According to HSE06, trigonal RaP2O6 (space group P-31m, No. 162) (at the lattice parameters of RaAs2O6) has an average nearest-neighbor distance of 1.900 Å and a ⟨dNN⟩ (P site, 6-fold coordination) of 1.783 Å.